Q: What does PBEsol give for the band of the antisymmetric Ru-C stretch of C bonded to O and Ru (mixed with the skeletal bend at Ru bonded to six C and O; rock of CH3 bonded to C; the lower in wavenumber of 2 such; one mode per cell) at the reacting site after the step Ru(dmbd)(CO)3 → Ru(dmbd)(CO)2* + CO (dmbd = 2,3-dimethylbutadiene) on hydroxylated α-Al$_{2}$O$_{3}$(0001) with a bridging OH density of 15.3 nm⁻² (cell area 1.4 nm²) (remark: such values missed their lab check in r2SCAN+rVV10; the product may have lower forms)?
A: The ω$_{harm}$ is 453 cm⁻¹.